First-principles data

According to r2SCAN meta-GGA, TiMnRuSn in I-4m2 has an average QTAIM charge of Ti of 1.27 e, an average QTAIM charge of Mn of 0.26 e, an average QTAIM charge of Ru of -1.35 e and an average QTAIM charge of Sn of -0.19 e.
According to r2SCAN meta-GGA, pyrite-type osmium(IV) sulfide in Pa-3 has an average QTAIM charge of Os of 0.73 e and an average QTAIM charge of S of -0.37 e.
At the r2SCAN meta-GGA level, cesium-intercalated graphite (CsC8) in P6_222 shows an average QTAIM charge of Cs of 0.74 e and an average QTAIM charge of C of -0.09 e.
According to r2SCAN+rVV10, PdTi2Se6 in C2/m has an average QTAIM charge of Pd of 0.14 e, an average QTAIM charge of Ti of 1.62 e and an average QTAIM charge of Se of -0.56 e.
According to r2SCAN meta-GGA, Mg2HfCo9 in R-3m has an average QTAIM charge of Mg of 1.58 e, an average QTAIM charge of Hf of 1.66 e and an average QTAIM charge of Co of -0.54 e.
According to r2SCAN meta-GGA, MoPd3 in R-3m has an average QTAIM charge of Mo of 0.58 e and an average QTAIM charge of Pd of -0.19 e.
At the r2SCAN meta-GGA level, LaSc(BO3)2 in R-3 shows an average QTAIM charge of La of 2.29 e, an average QTAIM charge of Sc of 2.18 e, an average QTAIM charge of B of 2.41 e and an average QTAIM charge of O of -1.55 e.
At the r2SCAN meta-GGA level, Ni2Al in Pnma shows an average QTAIM charge of Ni of -0.98 e and an average QTAIM charge of Al of 1.97 e.
At the r2SCAN meta-GGA level, ZnSn2 in Fm-3m shows an average QTAIM charge of Zn of -0.03 e and an average QTAIM charge of Sn of 0.01 e.
At the r2SCAN meta-GGA level, ZrAuZn11 in C2/m shows an average QTAIM charge of Zr of 1.46 e, an average QTAIM charge of Au of -1.08 e and an average QTAIM charge of Zn of -0.04 e.
According to r2SCAN+U, Zn3Fe9(PO4)8 in P-1 has an average QTAIM charge of Zn of 1.42 e, an average QTAIM charge of Fe of 1.54 e, an average QTAIM charge of P of 3.86 e and an average QTAIM charge of O of -1.53 e.
At the r2SCAN meta-GGA level, RhIn3 in Cmcm shows an average QTAIM charge of Rh of -0.95 e and an average QTAIM charge of In of 0.32 e.